Compound & Space group & Theory & Remark & Electron band mass [m_0] \\
\hline
Y$_{2}$LiC$_{3}$O$_{9}$F & P$\bar{6}$m2, #187 & TASK & - & 1.88 \\
Sn$_{5}$C$_{4}$Ge & I$\bar{4}$, #82 & GGA-PBEsol & - & 0.03 \\
BiBa$_{2}$I & R$\bar{3}$m, #166 & GGA-PBEsol & - & 0.35 \\
Ca$_{2}$NaKI$_{2}$Br$_{4}$ & Amm2, #38 & r²SCAN & doubtful & 0.40 \\
ThCdF$_{6}$ & Fm$\bar{3}$m, #225 & HSE & - & 0.69 \\
Cd4ZnSSe4 & R3m & SCAN+rVV10 & - & 0.10 \\
Pb3SSeTe & P3m1 & GLLB-SC & - & 0.16 \\
BaAg2SiSe2Te2 & C2 & HSE12s & doubtful & 0.18 \\